ZrNbCo$_2$Sn$_2$ (P$\bar{4}$m2, tetragonal); PBEsol (remark: the magnetic order is undecided); largest atomic moment 0.16 μB; magnetisation 0.05 T; size of the spin polarisation at Fermi level 23 %; lead of parallel spins over the best other order 1 meV per magnetic atom
YCuTe2 (P3m1); PBE; volume 29 Å³ per atom
LuFe$_2$Ge$_2$ (P4/nmm, tetragonal); r2SCAN; formation energy -0.3 eV per atom
Li$_2$VBeH$_6$ (P$\bar{1}$, triclinic); r2SCAN; lead of parallel spins over the best other order -396 meV per magnetic atom
Ta$_2$NiCSe (R$\bar{3}$m, rhombohedral); r2SCAN+rVV10; volume 15 Å³ per atom
ScMnP (Pnma, orthorhombic); r2SCAN; density 4.73 g/cm³; cohesive energy 4.65 eV/atom; states at Fermi level 0.255 per eV per atom
Ag$_3$Ni$_2$Cl$_{10}$ (C2/m, monoclinic); r2SCAN+U+rVV10; volume 22 Å³ per atom
Ca2MnTaO6 (P21/m); r2SCAN; largest atomic moment 3.30 μB; magnetisation 0.00 T; lead of parallel spins over the best other order -2 meV per magnetic atom